First-principles data

Task: estimate the PBEsol result for Pca2₁ Hf0.5Zr0.5O2 with 3.12% Ca on cation sites, compensated by vacancies on 1.56% of O sites ((111) film, -3% biaxial strain, Zr16Hf15CaO63 SQS cell, single domain, axis 1 = long axis, axis 3 ∥ P (fluorite reference)) (remark: not checked against measurements).
Answer: elastic constant C44 81 GPa, elastic constant C55 82 GPa and elastic constant C66 117 GPa

Q: What does r²SCAN+rVV10 give for wurtzite GaN with Mg on 25% of the cation sites and Hf on 25% of the cation sites (stress-free, one quasi-random Ga24Mg12Hf12N48 cell)?
A: The mean Born effective charge of N (perpendicular to c) is -2.71 e and the mean Born effective charge of N (along c) is -2.92 e.

Task: estimate the PW6B95-D3(BJ)//ωB97X-D3(BJ) (ωB97X-V for some structures) result for the reaction of MoCl5 with SiH4 to form Mo(SiH3)Cl4 and HCl in the gas phase (remark: not checked against measurements).
Answer: activation enthalpy at 298 K (from separated reactants, doublet path) 74.7 kJ/mol

Task: estimate the rev-vdW-DF2//r²SCAN+rVV10 result for tricarbonyl(cycloheptatriene)molybdenum adsorbed on a full inhibitor layer of acetic acid (bound by AcOH + NH2* → C2H3O2* + NH3; 4.3 per nm²) on amorphous Si3N4 with 4.3×10¹⁴ cm⁻² NH2 and 4.3×10¹⁴ cm⁻² NH (in-plane cell area 1.16 nm²) (remark: not checked against measurements; one patch of a glass that a learned potential made; the slab has a lower form).
Answer: molecular adsorption energy (negative if bound) -0.76 eV

Q: What does transition-state theory on HSE06-D3(BJ)//r²SCAN+rVV10 give for MoF6 adsorbed on a full inhibitor layer of bis(dimethylamino)dimethylsilane (bound by SiMe2(NMe2)2 + H* → SiC4H12N* + C2H7N; 1.8 per nm²), less one molecule per cell, on non-crystalline Al2O3 with 7.2 surface OH groups per square nanometer (in-plane cell area 1.11 nm²) (remark: not checked against measurements; one patch of a glass that a learned potential made; the slab has a lower form; with estimated vibrations)?
A: The Arrhenius activation energy of molecular desorption (400 °C) is 1.02 eV, the log10 of the rate constant of molecular desorption in s⁻¹ (250 °C) is 8.1, the log10 of the rate constant of molecular desorption in s⁻¹ (400 °C) is 10.3 and the log10 of the rate constant of molecular desorption in s⁻¹ (550 °C) is 11.7.

Task: estimate the PBE0-D3(BJ)//ωB97X-D3(BJ) result for the gas-phase abstraction reaction of GeH4 with CH3 to give GeH3 and CH4 (remark: the same calculation in ωB97M-V missed its lab check on activation energies).
Answer: activation enthalpy at 298 K (from separated reactants, doublet path) 7.6 kJ/mol

Task: estimate the HSE06 + one-dimensional multiphonon theory result for N_O in B4 zinc(II) oxide (total magnetic moment 2 μB for q = +1 and 1 μB for q = 0) (remark: one charge is never the lowest (negative U); from an extrapolated curve; other routes probably dominate; depends on where the coupling is taken; such values missed their lab check badly, and real capture can be far faster).
Answer: direct multiphonon capture cross-section at 300 K (electron capture at charge +1) 4.2e-20 cm², direct multiphonon capture cross-section at 150 K (electron capture at charge +1) 8.7e-22 cm², direct multiphonon capture cross-section at 450 K (electron capture at charge +1) 5.5e-19 cm², direct multiphonon capture coefficient at 300 K (electron capture at charge +1) 9.8e-13 cm³/s and activation energy of the capture cross-section near 300 K (electron capture at charge +1) 0.17 eV

Task: estimate the scalar-relativistic MP2 result for an isolated pair of neutral Be and Nb atoms (lowest electronic state found, relative to the separate atoms) (remark: not checked against measurements).
Answer: interaction energy (1.4 Å apart) 5.936 eV, interaction energy (1.5 Å apart) 4.014 eV, interaction energy (1.6 Å apart) 2.794 eV, interaction energy (1.8 Å apart) 0.731 eV, interaction energy (2 Å apart) -0.349 eV and interaction energy (2.2 Å apart) -0.843 eV

Q: What does ωB97M-V//ωB97X-D3(BJ) give for the gas-phase dissociation C2F5CH2OH⁻ (in loosely held pieces) → C2F5 + CH2OH⁻ (parent molecule: 2,2,3,3,3-pentafluoro-1-propanol) (remark: not checked against measurements)?
A: The dissociation energy at 0 K is 4.38 eV.

Task: estimate the HSE06 on r²SCAN geometries result for an O atom (bonded to 1 In and 2 Ga at 1.83 to 2.09 Å) in amorphous ternary oxide containing indium and gallium in a mole ratio of 1 to 2 (non-defective cell, melt-quench realization 1) (remark: such values missed their lab check; a learned potential made the glass).
Answer: quadrupole coupling C_Q of ¹⁷O 5.70 MHz

Q: What does CCSD(T)//ωB97X-D3(BJ) give for the electron-impact fragmentation of Sb(OH)2 gas into the positive ion Sb(OH)⁺ and the negative ion OH⁻ (remark: not checked against measurements)?
A: The thermochemical threshold energy at 0 K is 9.59 eV.

Task: estimate the ωB97X-D3(BJ) result for gaseous Al(acac)2⁻ (singlet, anion of: bis(acetylacetonato)aluminium) (remark: a ground state's spin is unsure).
Answer: Al-O distance (center to ligand) 1.762 Å, smallest O-Al-O angle 104 degrees and largest O-Al-O angle 113 degrees